* trigonal Cu3Co7 in P3m1, No. 156, Li incorporated on the Cu sublattice (Li_{Cu}) (site 1 of 3), x_Li = 8.33%: vdW-DF-cx density of states within about 0.4 eV of the Fermi level 0.872 states/eV per atom, spin polarisation near the Fermi level -46.87 %, net spin moment of the cell 43.11 μB, largest spin moment on one atom 1.558 μB
* cubic Rh6Ca2B in Fm-3m, No. 225: DFT (LDA) density of states within about 0.4 eV of the Fermi level 0.844 states/eV per atom